Calculated properties

HSE06 on r2SCAN+rVV10 geometries predicts that vacancy-compensated Ga-doped ZrO2 in the antipolar Pbca structure, 6.25% Ga on cation sites, 1.56% V_O on O sites (Zr30Ga2O63 SQS supercell, one configuration, matched to the polar phase's (111) plane at +3% biaxial strain, own lowest-energy orientation) (remark: not checked against measurements; the polar phase is strongly distorted) has an energy referenced to the polar Pca21 film of 38.4 meV per formula unit.